{"compound": "Mg2 Se2 Te1 Zn1", "space_group": "I-4m2", "method": "r²SCAN", "remark": "without LO-TO splitting", "highest phonon wavenumber at q = 0 (without LO–TO splitting) [cm^-1]": 322}